According to Stillinger-Weber (force field), Hg4SeS3 in Cm has an elastic-constant Debye temperature T<sub>D</sub> of 192.3 K.
According to Stillinger-Weber (force field), monoclinic Cd<sub>3</sub>Zn<sub>2</sub>Se<sub>3</sub>S<sub>2</sub> in Cm has an elastic-constant Debye temperature T<sub>D</sub> of 293.6 K.
According to PET-OMat-S (machine-learned potential), rhombohedral Zr<sub>2</sub>NiIr<sub>3</sub> in R-3m has an elastic-constant Debye temperature T<sub>D</sub> of 345.1 K.
According to DFT-r2SCAN, orthorhombic TiAg<sub>4</sub> in Immm has an elastic-constant Debye temperature T<sub>D</sub> of 261.4 K.